{"compound": "cubic Nb3Rh", "space_group": "Pm-3n", "system": "Cd on the Rh site (Cd(Rh)), x_Cd = 25%", "method": "DFT (r2SCAN)", "mean density of states in a window of roughly ±0.4 eV centred on EF [states/eV per atom]": 0.924}
{"compound": "NbNiSi", "space_group": "Pnma", "method": "DFT (r2SCAN)", "mean density of states in a window of roughly ±0.4 eV centred on EF [states/eV per atom]": 0.587, "VRH shear modulus G [GPa]": 105.4, "VRH Young's modulus [GPa]": 272.8, "VRH Poisson's ratio": 0.295, "aggregate compressional wave velocity VP [km/s]": 6.980, "S-wave velocity of the polycrystalline material [km/s]": 3.767}
{"compound": "trigonal Pt5S5Se4Te", "space_group": "P3m1", "system": "neutral Se monovacancy (V(Se)) (site 4 of 4), 45-atom simulation cell", "method": "rVV10", "mean density of states in a window of roughly ±0.4 eV centred on EF [states/eV per atom]": 0.329}
{"compound": "Ca2MgPt4Al3", "space_group": "P-4m2", "system": "neutral Pt vacancy (site 3 of 3), 40-atom cell", "method": "rev-vdW-DF2", "mean density of states in a window of roughly ±0.4 eV centred on EF [states/eV per atom]": 0.436}
{"compound": "hexagonal SnTa2V3", "space_group": "P63/mmc", "system": "Ga on the Sn site (Ga(Sn)), x_Ga = 25%", "method": "DFT-LDA", "mean density of states in a window of roughly ±0.4 eV centred on EF [states/eV per atom]": 1.132}
{"compound": "orthorhombic GeSi2Sn2", "space_group": "Imm2", "system": "In on the Si site (In(Si)) (site 4 of 4), x_In = 25%", "method": "SCAN", "mean density of states in a window of roughly ±0.4 eV centred on EF [states/eV per atom]": 0.173}
{"compound": "V2RhPt", "space_group": "Cmmm", "system": "neutral V vacancy, 32-atom cell", "method": "DFT (r2SCAN)", "mean density of states in a window of roughly ±0.4 eV centred on EF [states/eV per atom]": 0.917}
{"compound": "YCr4Cu3O12", "space_group": "Im-3", "system": "W substituting for Cr, 1 in 8", "method": "optPBE-vdW", "mean density of states in a window of roughly ±0.4 eV centred on EF [states/eV per atom]": 0.316, "spin polarisation of the electronic states near the Fermi level [%]": 78.19, "total spin moment per cell [μB]": 12, "largest local spin magnetic moment μ_spin [μB]": 2.309}